Ag2WO4 [#58], (001) facet by DFT-r2SCAN -> VBM depth below vacuum 6.09 eV
Li2ThAs2 [P-3m1], (0001) surface by r²SCAN+rVV10 -> VBM depth below vacuum 3.78 eV
NaBiS2 [#15], (110) facet by DFT-r2SCAN -> VBM depth below vacuum 4.70 eV
Ca2TiO4 [#227], (100) facet by DFT-r2SCAN -> VBM depth below vacuum 5.71 eV